Ag3AuIn8 [Ibam, no. 72] was studied in BEEF-vdW (remark: doubtful: it includes the strain energy of another functional's geometry), where its energy relative to the P422 ordering equals -0.771 meV per atom.